{"compound": "free pair of neutral phosphorus and iridium atoms", "system": "lowest electronic state found, relative to the separate atoms", "method": "scalar-relativistic ωB97M-V", "remark": "not checked against measurements", "pair potential V(r) at r = 0.6 Å [eV]": 895.7, "pair potential V(r) at r = 0.7 Å [eV]": 528.8, "pair potential V(r) at r = 0.8 Å [eV]": 322.4}